DFT results

(001)-oriented SrRuO3/P4mm-PbTiO3/SrRuO3 heterostructure with RuO2-terminated electrodes under short-circuit boundary conditions, 21 cation planes thick, ending in PbO, cubic perovskite SrRuO3 strained to fit the film, abrupt single-domain model, at the interface that the polarization points toward
functional: r²SCAN+rVV10
remark: not checked against measurements
N_contacts/A for Pb(film)–Ru(electrode): 26.6 per nm²
d_min(Pb_film–Ru_electrode): 3.26 Å
average Pb(film)–Ru(electrode) bond length: 3.26 Å
N_contacts/A for Pb(film)–Sr(electrode): 6.6 per nm²
d_min(Pb_film–Sr_electrode): 3.86 Å
average Pb(film)–Sr(electrode) bond length: 3.86 Å

PbZr0.5Ti0.5O3(001) slab in the tetragonal P4mm phase between two O-terminated RuO2(101) contacts held at equal potential, 11 cation planes thick, ending in PbO, ordered alloy, rutile RuO2 strained to fit the film, single domain, at the interface that the polarization points away from
functional: r²SCAN+rVV10
remark: not checked against measurements; the electrode is strained by up to 5.5%; an interface reacted; the film reconstructed here
N_contacts/A for Pb(film)–Ru(electrode): 11.5 per nm²
d_min(Pb_film–Ru_electrode): 2.91 Å
average Pb(film)–Ru(electrode) bond length: 3.27 Å